At the r²SCAN+D3(BJ)-ATM level, a sheet of H2ZnO2 [P-3m1] (2 layers) shows a cleaving energy of 0.57 J m-2.

At the PET-MAD-S 1.6+D3(BJ) (machine-learned potential) level, an atomically thin sheet of WSTe [R3m, no. 160] (2 ML) shows a cleaving energy of 0.52 J m-2.